First-principles data

Nb4Sn2C (space group Pbam) by r²SCAN → Bader partial charge averaged over Nb sites 0.86 e, Bader partial charge averaged over Sn sites -0.77 e, Bader partial charge averaged over C sites -1.91 e